Calculated properties

With r2SCAN+rVV10, we obtain for a neutral N interstitial in HfCo2NiSi5 (P3m1) (36-atom cell) a density of states N(E) averaged over approximately E_F ± 0.4 eV of 0.363 states/eV per atom.
Calculations on the point defect Mn_Ni in NiSi2 (I4/mmm) (biaxial ε_∥ = -0.75% on (001), doping level 1/8) with GGA-PBEsol yield a density of states N(E) averaged over approximately E_F ± 0.4 eV of 0.244 states/eV per atom.
With r²SCAN, we obtain for a neutral Ru vacancy in NbRu2Fe (Fm-3m) (32-atom cell) a density of states N(E) averaged over approximately E_F ± 0.4 eV of 0.485 states/eV per atom, a spin polarisation of the electronic states near the Fermi level of -20.33 %, a net spin magnetisation per cell of 36.19 Bohr magnetons and a largest single-site spin moment (m_max) of 3.419 Bohr magnetons.
Calculations on the point defect P_Se (site 7 of 7) in ZrPt3TeSe7 (P3m1) (1/21 substitution) with r2SCAN+D3(BJ)+SOC (remark: doubtful: the average over energy may be far from the value at the Fermi level itself, and can even change the other way) yield a density of states N(E) averaged over approximately E_F ± 0.4 eV of 0.172 states/eV per atom.
Calculations on the point defect Sn_Ti (site 2 of 3) in TiZrN2 (C2) (1/8 substitution) with HSE06 yield a density of states N(E) averaged over approximately E_F ± 0.4 eV of 0.316 states/eV per atom.
Calculations on Bi2Mn2Ra (I4/mmm) with r²SCAN (remark: doubtful: the average over energy may be far from the value at the Fermi level itself, and can even change the other way) yield a density of states N(E) averaged over approximately E_F ± 0.4 eV of 0.066 states/eV per atom.
Calculations on the point defect Vac_Si^{0} (site 2 of 3) in Ir3MnLa2Si4 (P-4m2) (supercell of 30 atoms) with HISS yield a density of states N(E) averaged over approximately E_F ± 0.4 eV of 0.432 states/eV per atom, a spin polarisation of the electronic states near the Fermi level of 9.03 %, a net spin magnetisation per cell of 12.07 Bohr magnetons and a largest single-site spin moment (m_max) of 4.201 Bohr magnetons.
Calculations on the point defect In_Pd (4-fold site) in Pd3PtSr2Si4 (C222) (1/9 substitution) with GGA-PBEsol yield a density of states N(E) averaged over approximately E_F ± 0.4 eV of 0.447 states/eV per atom.
With optB88-vdW, we obtain for GaTiMg2 (P4/mmm) a density of states N(E) averaged over approximately E_F ± 0.4 eV of 0.568 states/eV per atom.
With GGA-PBEsol, we obtain for the point defect Vac_Ba^{0} (site 1 of 2) in Ba8Sb5Te (I-4) (supercell of 28 atoms) a density of states N(E) averaged over approximately E_F ± 0.4 eV of 0.818 states/eV per atom.
With HISS, we obtain for the point defect P_Ge (next to 1 Ge, 1 Si and 2 Sn) in Sn2SiGe2 (Cm) (with 25% phosphorus) a density of states N(E) averaged over approximately E_F ± 0.4 eV of 0.181 states/eV per atom.
With SOGGA11, we obtain for Sn2Al2Au4SrBa (Imma) (remark: doubtful) a density of states N(E) averaged over approximately E_F ± 0.4 eV of 0.437 states/eV per atom.
Calculations on Ba2SrAg (Pnma) with HSE06 yield a density of states N(E) averaged over approximately E_F ± 0.4 eV of 1.018 states/eV per atom.
Calculations on Al7Cu2Co5 (P4/mmm) with LDA yield a density of states N(E) averaged over approximately E_F ± 0.4 eV of 0.408 states/eV per atom.
Calculations on the point defect Sc_Zr (4-fold site) in AlNi4Zr5 (P4/m) (1/15 substitution) with r2SCAN+rVV10 yield a density of states N(E) averaged over approximately E_F ± 0.4 eV of 0.714 states/eV per atom.
With SOGGA, we obtain for a neutral Pt vacancy (8-fold site) in Mg5Pt3 (P-1) (32-atom cell) a density of states N(E) averaged over approximately E_F ± 0.4 eV of 0.350 states/eV per atom.
Calculations on Co8RhTi3 (P2/m) with r²SCAN (remark: doubtful: two programs disagree under PBEsol) yield a density of states N(E) averaged over approximately E_F ± 0.4 eV of 0.706 states/eV per atom and a spin polarisation of the electronic states near the Fermi level of -86.27 %.
With GGA-PBEsol, we obtain for PdZr2Sb3 (P-4m2) a density of states N(E) averaged over approximately E_F ± 0.4 eV of 0.542 states/eV per atom.
Calculations on the point defect B_i^{0} in Cu4Pd (C2/m) (supercell of 30 atoms) with rev-vdW-DF2 yield a density of states N(E) averaged over approximately E_F ± 0.4 eV of 0.318 states/eV per atom.
Calculations on the point defect Zn_V in V2Y2O7 (Fd-3m) (1/8 substitution) with r2SCAN+D3(BJ) yield a density of states N(E) averaged over approximately E_F ± 0.4 eV of 0.192 states/eV per atom, a spin polarisation of the electronic states near the Fermi level of 99.88 %, a net spin magnetisation per cell of 5 Bohr magnetons and a largest single-site spin moment (m_max) of 0.811 Bohr magnetons.
With r²SCAN, we obtain for the point defect Y_i^{0} in GaCuPdY3Mg3 (P3) (supercell of 27 atoms) a density of states N(E) averaged over approximately E_F ± 0.4 eV of 0.609 states/eV per atom.
Calculations on the point defect Al_Ni in NiY2Mg (P4/mmm) (with 25% aluminum) with LDA yield a density of states N(E) averaged over approximately E_F ± 0.4 eV of 0.870 states/eV per atom.
With r2SCAN+SOC, we obtain for the point defect Ag_i^{0} in In3Ag2Au3 (C2/m) (supercell of 24 atoms) a density of states N(E) averaged over approximately E_F ± 0.4 eV of 0.280 states/eV per atom.
With GGA-PBEsol, we obtain for the point defect Vac_Si^{0} in Fe2LuSi2 (I4/mmm) (supercell of 25 atoms) a density of states N(E) averaged over approximately E_F ± 0.4 eV of 0.807 states/eV per atom, a spin polarisation of the electronic states near the Fermi level of -11.25 %, a net spin magnetisation per cell of 5.383 Bohr magnetons and a largest single-site spin moment (m_max) of 1.546 Bohr magnetons.
Calculations on the point defect Nb_Mo (8-fold site) in Mo3Ti2 (R-3m) (1/21 substitution) with r²SCAN yield a density of states N(E) averaged over approximately E_F ± 0.4 eV of 1.011 states/eV per atom.
Calculations on Fe substituting for Ru in RuCo2Ni (P-6m2) (1 in 9) with r²SCAN yield a density of states N(E) averaged over approximately E_F ± 0.4 eV of 0.959 states/eV per atom, a spin polarisation of the electronic states near the Fermi level of -33.69 % and a largest single-site spin moment (m_max) of 2.840 Bohr magnetons.
With HISS, we obtain for a neutral Ga-on-Ru antisite in SrRuIrGa2 (I-4m2) (25-atom cell) a density of states N(E) averaged over approximately E_F ± 0.4 eV of 0.292 states/eV per atom.
Calculations on Au3Mn (Fmmm) with HISS yield a density of states N(E) averaged over approximately E_F ± 0.4 eV of 0.197 states/eV per atom and a largest single-site spin moment (m_max) of 4.639 Bohr magnetons.
With LDA, we obtain for the point defect Ba_i^{0} in Mg4BaGe3 (P4/mmm) (supercell of 32 atoms) a density of states N(E) averaged over approximately E_F ± 0.4 eV of 0.212 states/eV per atom.
Calculations on the point defect Vac_Y^{0} (next to 5 Al, 6 Y and 4 Zn) in Al3Zn2Y3 (Cmcm) (supercell of 48 atoms) with mTASK yield a density of states N(E) averaged over approximately E_F ± 0.4 eV of 0.429 states/eV per atom.
With GGA-PBEsol, we obtain for the point defect Cd_Mn (site 2 of 2) in Al4CuMn3 (P4/mmm) (1/12 substitution) a density of states N(E) averaged over approximately E_F ± 0.4 eV of 0.518 states/eV per atom, a spin polarisation of the electronic states near the Fermi level of -32.28 %, a net spin magnetisation per cell of 23.87 Bohr magnetons and a largest single-site spin moment (m_max) of 2.353 Bohr magnetons.
With r²SCAN, we obtain for a neutral vanadium antisite on the iron site in FeMoV6 (Pm-3) (supercell of 32 atoms) a density of states N(E) averaged over approximately E_F ± 0.4 eV of 1.088 states/eV per atom.